| Crystal | Space group | Case | Method | Remark | Result |
|---|---|---|---|---|---|
| W(110), with half a layer of O in threefold hollows (2×1) | - | band of the rock of CH3 bonded to N (the 2nd highest in wavenumber of 3 such; one mode per cell) at the reacting site after the step SiMe3(NMe2) → SiMe3* + NMe2*, 1.1 nm² cell | rev-vdW-DF2 | not checked against measurements; the product may have lower forms | infrared band strength per cell for out-of-plane polarisation 0.4 km/mol |
| formation of C* and O* from CO* on Rh(211) already covered by 9.4 CO per nm² | - | 1.07 nm² surface supercell | optB88-vdW//rev-vdW-DF2 | the same calculation in rev-vdW-DF2 missed its lab check on clean surfaces' barriers; the barrier may be too high, as the path starts above the reactants' lowest state | activation energy from the adsorbed reactant 2.68 eV; activation energy of the reverse reaction from the separately adsorbed products 1.52 eV; transition-state level on the energy profile, with the gas-phase reactant as zero 1.19 eV; change in apparent activation energy relative to the clean surface, both measured from the gas phase 1.53 eV |
| gas-phase abstraction V(N(CH₃)₂)4 + H → V(CH₃NCH₂)(N(CH₃)₂)3 + H₂ | - | - | transition-state theory with Eckart tunneling on r2SCAN-D4//ωB97X-D3(BJ) | not checked against measurements | log10 k at 100 °C (high-pressure limit, k in cm³ molecule⁻¹ s⁻¹) -8.7; log10 k at 200 °C (high-pressure limit, k in cm³ molecule⁻¹ s⁻¹) -8.7; log10 k at 300 °C (high-pressure limit, k in cm³ molecule⁻¹ s⁻¹) -8.7; log10 k at 400 °C (high-pressure limit, k in cm³ molecule⁻¹ s⁻¹) -8.8 |
| gaseous TeH(NEt2) | - | name: (diethylamido)hydridotellurium | B2GP-PLYP-D3(BJ)//ωB97X-D3(BJ) | not checked against measurements | VIE 8.16 eV; AEA to a weakly bound anionic complex of fragments 0.63 eV; anion VDE (anion is a weakly bound complex of fragments) 2.27 eV |
| reaction of Si(CH₃)(NH₂)₃ with NH₃ to form Si(NH₂)₄ and CH₄ in the gas phase | - | - | transition-state theory with Eckart tunneling on PW6B95-D3(BJ)//ωB97X-D3(BJ) | the same calculation in ωB97M-V missed its lab check on rates | log10 k at 100 °C (high-pressure limit, k in cm³ molecule⁻¹ s⁻¹) -39.2; log10 k at 200 °C (high-pressure limit, k in cm³ molecule⁻¹ s⁻¹) -34.0; log10 k at 300 °C (high-pressure limit, k in cm³ molecule⁻¹ s⁻¹) -30.5; log10 k at 400 °C (high-pressure limit, k in cm³ molecule⁻¹ s⁻¹) -28.0 |
| ferroelectric o-phase (Pca21) ZrO₂ (001) layer between two grounded W (110) contacts | - | 8 cation planes thick, bcc W strained to fit the film, abrupt single-domain model, polarization counted from cubic fluorite, with 1/2 O removed and 1/2 N added for each outermost cation at its top interface, polarized away from the top interface | r2SCAN+rVV10 | not checked against measurements | P_⊥(mid-film)/P_⊥(bulk) 108 % |
| pristine monoclinic HfO₂(1̄11) slab after swapping 6.9 O atoms per nm² for 2 Br atoms each | - | surface unit cell of 1.31 nm² | r2SCAN+rVV10 | a rebuilt layer, which a real surface needn't reach | vacuum level offset between the modified and unmodified surfaces (modified minus unmodified), referenced to the bulk-like region of the slab 2.05 eV |
| Si(100)(2×1)-H, one H atop each dimer atom | - | etch step (*Si)SiCl3 + Cl(g) → *Si• + SiCl4(g) (Cl• breaking the last Si-Si back bond; once the site has reacted with 2 HCl), surface unit cell of 1.18 nm² | HSE06-D3(BJ)//r2SCAN+rVV10 | not checked against measurements; without the halogen atom's spin-orbit coupling | adsorption energy E_ads prior to reaction, with negative values for exothermic adsorption -0.20 eV |
| gaseous Cu(acac)(PF3) | - | name: (acetylacetonato)(trifluorophosphine)copper | G0W0@ωB97X-D3(BJ)//ωB97X-D3(BJ) | not checked against measurements | binding energy of occupied level 25, counted from the highest, with levels of like energy grouped 22.5 eV; binding energy of occupied level 26, counted from the highest, with levels of like energy grouped 23.0 eV; binding energy of occupied level 27, counted from the highest, with levels of like energy grouped 23.7 eV; binding energy of occupied level 28, counted from the highest, with levels of like energy grouped 24.4 eV; binding energy of occupied level 29, counted from the highest, with levels of like energy grouped 31.1 eV; binding energy of occupied level 30, counted from the highest, with levels of like energy grouped 38.8 eV |
| alpha-quartz germania | - | Ni at an interstitial site (Niᵢ) | r2SCAN with HSE06 band edges | a lower state may be missing; less sure for a partly filled d or f shell; a charge may not be stable; an unsure finite-size correction; the carriers may be the host's own; the host's gap may be too narrow | (3+/2+) thermodynamic transition level above the valence band edge 0.13 eV; (3+/2+) thermodynamic transition level below the conduction band edge 5.36 eV |
| solid Fe(C10H14O2)(CO)3 (C10H14O2 has SMILES CC(=O)OC1=CC(C)(C)CC=C1) | - | molecular crystal, space group P1̄, Z = 2 in the primitive cell | rev-vdW-DF2 | this method missed its lab check on differences between like compounds; this functional's sublimation energies depend on the pseudopotentials | vibrationless sublimation energy Δ_subE at 0 K 107.8 kJ mol⁻¹; molar enthalpy of sublimation at T = 298 K 102.5 kJ mol⁻¹; negative of the intermolecular contribution to the lattice energy (−U_inter) 111.8 kJ mol⁻¹; molecular relaxation energy (gas-phase minimum minus isolated molecule at its crystal geometry) -4.0 kJ mol⁻¹ |
| the reaction CH3CH2CCHCHCHCH* → CH3CH2CCHCCHCH* + H* on Co/Si-terminated CoSi2(110) | - | - | rev-vdW-DF2 | this method missed its lab check | activation energy from the adsorbed reactant 0.48 eV |
| gaseous SnF(OH)2 | - | name: fluorodihydroxotin | binary-encounter-Bethe (BEB) theory on G0W0 levels//ωB97X-D3(BJ) | not checked against measurements | E(σ_max) for electron-impact ionization 88 eV |
| the gas-phase dissociative ionization e⁻ + GeMe3(SMe) → GeMe3 + SMe⁺ (rearranged) + 2 e⁻ | - | - | B2GP-PLYP-D3(BJ)//ωB97X-D3(BJ) | not checked against measurements | reaction threshold energy from thermochemistry at 0 K 11.30 eV |
| a parallel bilayer of CdCl2 on HfSe2 in AbC CaB stacking | - | sites lettered from the bottom, anions in capitals, strained to a common lattice | rev-vdW-DF2 | not checked against measurements; sensitive to the choice of valence shells | total energy referenced to the AbC AbC stacking order 64.22 meV per unit cell; vertical separation between the closest atomic planes of neighboring layers 3.641 angstrom |
| α-quartz silicon dioxide | P3₂21 | defect pair of an Al-on-Si substitution and a Sn-on-Si substitution (Al_Si–Sn_Si), charge +1, spin 1, about C1 symmetry, nucleus: Al with 4 O at 1.67 to 1.81 Å, part of the defect, 1.81 Å from the atom with the most spin | DD-PBE0 on HSE06 geometries | HSE06, which gave the structure, may spread the hole too far; the isotropic part lacks core polarization | ²⁷Al isotropic hyperfine coupling constant -28.8 MHz; axial part b of the aluminum-27 hyperfine interaction (A∥ = A_iso + 2b) -0.79 MHz |